Calculated properties

Within PBE, Y(AsF6)F2 (P2/m) is found to have a total magnetic moment per atom of 0.00 Bohr magnetons per atom. Within r²SCAN+U+rVV10, LiMoO2 (Fd-3m) is found to have a total magnetic moment per atom of 0.75 Bohr magnetons per atom. Within r²SCAN+rVV10, Rb2HgNiCl6 (C2/m, No. 12) is found to have a total magnetic moment per atom of 0.00 Bohr magnetons per atom. Within r²SCAN, Ba2MgPoO6 (Fm-3m) is found to have a total magnetic moment per atom of 0.00 Bohr magnetons per atom. (H3O)2LiAlF6 (P-3m1) was studied in r²SCAN+rVV10, where its total magnetic moment per atom equals 0.00 Bohr magnetons per atom. LuInO3 (R3c, No. 161) was studied in r²SCAN, where its total magnetic moment per atom equals 0.00 Bohr magnetons per atom. Cs2BeHfO4 (I-4, No. 82) was studied in r²SCAN, where its total magnetic moment per atom equals 0.00 Bohr magnetons per atom. LiCu3Se3 (I4/mmm, No. 139) was studied in r²SCAN+rVV10, where its total magnetic moment per atom equals 0.00 Bohr magnetons per atom. Ni(OH)2 (Pmn2_1, No. 31) was studied in r²SCAN, where its total magnetic moment per atom equals 0.00 Bohr magnetons per atom. Within r²SCAN+U, Cs2NaMnCl6 (I4/mmm, No. 139) is found to have a total magnetic moment per atom of 0.40 Bohr magnetons per atom. CsNiBr3 (P6_3/mmc, No. 194) was studied in r²SCAN+U+rVV10, where its total magnetic moment per atom equals 0.00 Bohr magnetons per atom. NaEu2O3 (Immm) was studied in r²SCAN, where its total magnetic moment per atom equals 2.17 Bohr magnetons per atom. FeS2O6F2 (P-1, No. 2) was studied in r²SCAN+U, where its total magnetic moment per atom equals 0.36 Bohr magnetons per atom. La2LuAl3 (P63/mmc) was studied in r²SCAN, where its total magnetic moment per atom equals 0.00 Bohr magnetons per atom. PdAuSb4 (P2_1/c, No. 14) was studied in r²SCAN, where its total magnetic moment per atom equals 0.00 Bohr magnetons per atom. Within r²SCAN+D4, PtSCl (C2/m, No. 12) is found to have a total magnetic moment per atom of 0.00 Bohr magnetons per atom. Within r²SCAN+rVV10, Tl2PtI4Cl2 (P21/c) is found to have a total magnetic moment per atom of 0.00 Bohr magnetons per atom. Be2CrO4H (P-3m1, No. 164) was studied in r²SCAN+rVV10, where its total magnetic moment per atom equals 0.00 Bohr magnetons per atom. Within r²SCAN, ordered Ta0.75Nb0.25O2 (C2, No. 5) is found to have a total magnetic moment per atom of 0.00 Bohr magnetons per atom. Au7P10I (P-31m, No. 162) was studied in r²SCAN, where its total magnetic moment per atom equals 0.00 Bohr magnetons per atom. Within r²SCAN+rVV10, TlTe (R3m, No. 160) is found to have a total magnetic moment per atom of 0.00 Bohr magnetons per atom. Within r²SCAN, YInO3 (P6_3/mmc, No. 194) is found to have a total magnetic moment per atom of 0.00 Bohr magnetons per atom. PrSbTe (Pnma, No. 62) was studied in PBE (remark: 4f moments left out), where its total magnetic moment per atom equals 0.00 Bohr magnetons per atom. perovskite KNiF3 was studied in r²SCAN+rVV10, where its total magnetic moment per atom equals 0.00 Bohr magnetons per atom. Within r²SCAN+rVV10, Y7Te8Br5 (Cm) is found to have a total magnetic moment per atom of 0.00 Bohr magnetons per atom. Within PBEsol, BaAlBO4 (R3) is found to have a total magnetic moment per atom of 0.00 Bohr magnetons per atom. Within r²SCAN+rVV10, RbAl2AsO6 (P-31m) is found to have a total magnetic moment per atom of 0.00 Bohr magnetons per atom. RuVO2F6 (P1, No. 1) was studied in r²SCAN+U (remark: the magnetic order is undecided), where its total magnetic moment per atom equals 0.03 Bohr magnetons per atom. Within r²SCAN+rVV10, FeNbS3 (P2_1/m, No. 11) is found to have a total magnetic moment per atom of 0.00 Bohr magnetons per atom. Ag2PdO2 (Cmmm) was studied in HSE06, where its total magnetic moment per atom equals 0.00 Bohr magnetons per atom. Sr2FeO3Br (P4/nmm, No. 129) was studied in r²SCAN+U+rVV10, where its total magnetic moment per atom equals 0.00 Bohr magnetons per atom. ordered NbSe1.5S0.5 (R3m, No. 160) was studied in optB86b-vdW, where its total magnetic moment per atom equals 0.00 Bohr magnetons per atom.